Simulation summary

We ran r2SCAN meta-GGA on Ba3LaRhO6 (R-3c, No. 167) and found that its volume is 16.8 Å³/atom. We ran r2SCAN meta-GGA on CaPd3 (Pm-3m, No. 221) and found that its net moment is 0.00 μB/atom. When KNbO2 (P63/mmc, No. 194) is calculated with r2SCAN meta-GGA, the density is 5.39 g/cm³, the energy above competing phases is 20 meV/atom and the cohesive energy is 5.57 eV/atom. We ran r2SCAN meta-GGA on a (0001)-oriented Na3Bi4Te8 surface (P-3m1, No. 164) and found that its surface energy is 0.08 J/m2. When α-titanium nitride iodide (Pmmn, No. 59) is calculated with vdW-DF3-opt2, the calculated band gap is 0.00 eV. When Cu with 0.15% Zr, 160 nm grains and Σ5(310) boundaries is calculated with GGA-PBE, the segregation energy is -1.80 eV. When Ce3ThN4 (Pm-3m, No. 221) is calculated with r2SCAN meta-GGA, the density is 8.80 g/cm³, the energy above competing phases is -8 meV/atom, the cohesive energy is 6.35 eV/atom and the states at Fermi level is 0.54 per eV per atom. When double perovskite Ba2NiMoO6 is calculated with r2SCAN+U, the energy of formation is -2.49 eV/atom. We ran HSE06 hybrid DFT on alpha-potassium tetrabromozincate and found that its calculated least direct gap is 4.96 eV. We ran r2SCAN+rVV10 on LuZrSb (I4/mmm) and found that its density is 8.93 g/cm³, its energy above competing phases is 11 meV/atom, its cohesive energy is 5.32 eV/atom and its states at Fermi level is 0.89 per eV per atom. We ran PBEsol on InAs: InAs with 4 As added, in charge state +1, structure 863adc and found that its energy from the start is -0.71 eV. When a (0001)-oriented Rh3TlB2 surface (P-6m2, No. 187) (same facet, different termination) is calculated with r2SCAN+rVV10, the surface energy is 1.67 J/m2.